Calculated properties

Compound, Symmetry, Case, Method, Remark, Result
single molybdenum adatom on titanium (0001) subjected to 3% in-plane biaxial compression, -, -, r²SCAN+rVV10, this method missed its lab check on metal adatoms; probably depends on the cell's size; functionals disagree on its spin; the clean slab's structure differs between functionals, adsorption energy from the free atom (negative if bound) -4.266 eV
monoclinic ZrO2, "P21/c, #14", "(Sr_Zr + Vac_O) complex, charge -1, spin 1/2, on the O site with 3 Zr at a mean 2.09 Å, about C1 symmetry, nucleus: Zr with 7 O at 2.04 to 2.29 Å, 3.53 Å from the atom with the most spin", HSE06, "hardly checked against measurements for such a metal; much of the isotropic part may be the PAW potential's error; the isotropic part is numerically unsure by about 3 MHz; the orbital term is left out, and may be large; the isotropic part lacks core polarization", isotropic ⁹¹Zr hyperfine coupling a -9.26 MHz